{"formula": "Zn5SSe2Te2 (010)", "sg": "Cm", "case": "8.2 Å thick film", "xc": "GGA-PBEsol", "conduction band minimum below the vacuum level [eV]": 3.58}
{"formula": "Zr4TiZn5", "sg": "P4/mmm", "xc": "PET-OMAD-S (machine-learned potential)", "average volume per atom [Å3/atom]": 17.2}
{"formula": "Ca3Pt2Ge3", "sg": "P21/m", "case": "neutral C in an interstitial position, 32-site supercell, all Δμ = 0 relative to the elemental phases", "xc": "mBEEF", "remark": "doubtful: it includes the strain energy of another functional's geometry", "formation enthalpy [eV]": 2.76}
{"formula": "trimanganese silicide", "sg": "Fm-3m", "case": "substitutional Ir on the Mn site (next to 8 Mn), 16.7% Ir substitution", "xc": "v2-sregTM", "density of states within about 0.4 eV of the Fermi energy [states/eV per atom]": 0.689, "spin polarization around the Fermi energy [%]": -10.72, "net spin magnetization integrated over the cell [Bohr magnetons]": 7.932, "largest on-site spin moment [Bohr magnetons]": 1.887}
{"formula": "LaRu2SiAs (100)", "sg": "I4mm", "case": "8.4 Å thick film", "xc": "SG4", "workfunction [eV]": 3.93}
{"formula": "Pt2Ni12Si7", "sg": "P-6", "case": "neutral Si vacancy (site 1 of 3), 42-atom cell, from the pure elements", "xc": "HSE06 hybrid DFT", "remark": "doubtful: it includes the strain energy of another functional's geometry", "formation enthalpy [eV]": 3.30}
{"formula": "PtCu2", "case": "film, in (001) orientation,, around 11 angstroms thick, outermost copper swapped out for iron", "xc": "MS1", "workfunction [eV]": 4.94}
{"formula": "Sc2Pt4AlSi3", "sg": "P-4m2", "case": "neutral Si-on-Sc antisite defect, 40-site supercell, all Δμ = 0 relative to the elemental phases", "xc": "r2SCAN meta-GGA", "formation enthalpy [eV]": 4.30}
{"formula": "Au2Cu4Sn3Bi3", "sg": "P3m1", "xc": "r2SCAN+SOC", "density of states within about 0.4 eV of the Fermi energy [states/eV per atom]": 0.392}
{"formula": "Cs3K2LiBi2", "sg": "R-3m", "xc": "mBEEF", "remark": "doubtful", "m_h* (harmonic average over directions) [m_e]": 1.704}
{"formula": "Pd2AgSn2", "sg": "P-3m1", "case": "(10-10) surface, 7.8 Å film", "xc": "PET-OMat-S (machine-learned potential)", "specific surface energy [J/m2]": 1.00}
{"formula": "Pd4CoCu3O8", "sg": "R-3m", "xc": "CHGNet 0.3.0 (machine-learned potential)", "bulk modulus B_0 [GPa]": 145}
{"formula": "HfSbS4", "sg": "C2/m", "case": "two-dimensional structure, 2-layer stack", "xc": "r2SCAN+D3(BJ)", "remark": "doubtful", "workfunction [eV]": 5.95}
{"formula": "In3AlP2As2", "sg": "P3m1", "case": "neutral P-on-Al antisite defect, 32-site supercell, all Δμ = 0 relative to the elemental phases", "xc": "HSE06 hybrid DFT", "remark": "doubtful: it includes the strain energy of another functional's geometry", "formation enthalpy [eV]": 3.00}
{"formula": "Ba4Cu4TeSSe4", "sg": "P-1", "xc": "GGA-PBEsol", "remark": "doubtful: it relaxed to a cell whose proportions differ from the given one's by over 8%", "electron band mass [m_e]": 0.22}
{"formula": "BaSrZrMnO6", "sg": "F-43m", "xc": "r2SCAN meta-GGA", "remark": "not the ground state; doubtful", "m_h* (harmonic average over directions) [m_e]": 1.221}
{"formula": "YbGd2In3", "sg": "P-3m1", "xc": "PET-OMat-S (machine-learned potential)", "average volume per atom [Å3/atom]": 26.9}
{"formula": "Ti4InC2P (11-20)", "sg": "P-6m2", "case": "6.2 Å thick film", "xc": "TASK", "calculated E_gap [eV]": 0.00}
{"formula": "CeNiGa6", "sg": "P4/mmm", "case": "neutral Ce vacancy, 32-site supercell, all Δμ = 0 relative to the elemental phases", "xc": "r2SCAN meta-GGA", "remark": "doubtful: it includes the strain energy of another functional's geometry", "formation enthalpy [eV]": 3.22}
{"formula": "SnGaF5", "sg": "C2/c", "case": "Au substituting for Sn, 1 in 4", "xc": "GGA-PBEsol", "calculated largest energy gap near the Fermi level [eV]": 2.861, "calculated occupied-unoccupied gap [eV]": 0.108}
{"formula": "Hg4SSe3", "sg": "Pmm2", "case": "neutral Se-on-S antisite, 32-atom cell", "xc": "r2SCAN0", "calculated largest energy gap near the Fermi level [eV]": 0.846, "calculated occupied-unoccupied gap [eV]": 0.846}
{"formula": "Ca2PbI6", "sg": "P-31m", "case": "two-dimensional structure, 1L nanosheet", "xc": "vdW-DF3-opt1", "conduction band minimum below the vacuum level [eV]": 3.17}
{"formula": "Cd2Hg2ZnS5", "sg": "Cm", "xc": "GGA-PBEsol", "frequency of the lowest Γ-point optical mode (negative values denote imaginary frequencies) [cm⁻¹]": 25.61}
{"formula": "Y2Ga3Al3", "sg": "R-3m", "xc": "HSE06 hybrid DFT", "remark": "doubtful: it includes the strain energy of another functional's geometry", "formation enthalpy [eV per atom]": -0.53}